Calculated properties

ZrAs in Fm-3m, #225
functional: r2SCAN+rVV10, from the optical spectrum
Drude plasma frequency: 6.17 eV

Ti4Ge2N7 in R-3m
functional: r2SCAN, from the optical spectrum
Drude plasma frequency: 3.72 eV

Sc5HfTi2N8 in P2/m
functional: r2SCAN, from the optical spectrum
Drude plasma frequency: 4.56 eV

Sr2Ag4Nb3O10 in Cmmm, #65
functional: r2SCAN+rVV10, from the optical spectrum
Drude plasma frequency: 3.09 eV

CsNaFe4As4 in P4/mmm, #123
functional: r2SCAN, from the optical spectrum
Drude plasma frequency: 2.49 eV

Sr2TaO4 in I4/mmm, #139
functional: r2SCAN, from the optical spectrum
Drude plasma frequency: 3.06 eV

ZnSc8Hf7N16 in R-3m, #166
functional: r2SCAN, from the optical spectrum
Drude plasma frequency: 4.97 eV

Ni2Ga3Ge in Pnma, #62
functional: r2SCAN, from the optical spectrum
Drude plasma frequency: 6.91 eV

Ag6Al7O12 in P-31m, #162
functional: r2SCAN, from the optical spectrum
Drude plasma frequency: 2.68 eV

Pt2AuIn3Sn3 in P3m1, #156
functional: r2SCAN+rVV10, from the optical spectrum
Drude plasma frequency: 6.02 eV

Ta3N2 in P63/mmc, #194
functional: r2SCAN+rVV10, from the optical spectrum
Drude plasma frequency: 3.68 eV

CaY3O2N2 in R-3m, #166
functional: r2SCAN, from the optical spectrum
Drude plasma frequency: 3.67 eV

B2 RuAl in Pm-3m
functional: r2SCAN, from the optical spectrum
Drude plasma frequency: 8.02 eV

Hf7C5Cl4 in P-3m1, #164
functional: r2SCAN, from the optical spectrum
Drude plasma frequency: 2.60 eV

Na3SnBi2 in Fmmm, #69
functional: r2SCAN+rVV10, from the optical spectrum
Drude plasma frequency: 3.35 eV

Hg2Tl3 in I-43d, #220
functional: r2SCAN, from the optical spectrum
Drude plasma frequency: 2.98 eV

ZnIn22SnO32 in P-42m, wavelength: 555, thickness: 200
functional: r2SCAN+rVV10, from the optical spectrum
Drude plasma frequency: 2.38 eV

CaNd3Sc4Te8 in P63mc, #186
functional: r2SCAN, from the optical spectrum
Drude plasma frequency: 1.94 eV

In5SnO8 in F-43m
functional: r2SCAN+rVV10, from the optical spectrum
Drude plasma frequency: 2.00 eV

Ca4TlPb3 in R-3m, #166
functional: r2SCAN, from the optical spectrum
Drude plasma frequency: 6.53 eV

KHg in Pm-3m, #221
functional: r2SCAN+rVV10, from the optical spectrum
Drude plasma frequency: 5.31 eV

CuSF in P-1, #2
functional: r2SCAN, from the optical spectrum
Drude plasma frequency: 1.88 eV

Ta3NbS8 in Imm2
functional: r2SCAN, from the optical spectrum
Drude plasma frequency: 2.82 eV

Ni4Al3Si5 in P-43m, #215
functional: r2SCAN, from the optical spectrum
Drude plasma frequency: 6.48 eV